| Formula | Case | Functional | Remark | E_seg,min (from a bulk Ir substitutional site, negative if bound) [eV] |
|---|---|---|---|---|
| Si segregated at the Σ9 (221)[11̄0] symmetric tilt grain boundary in fcc Ir | areal solute density 1/0.89 nm⁻² | r²SCAN | this method missed its lab check | -0.71 |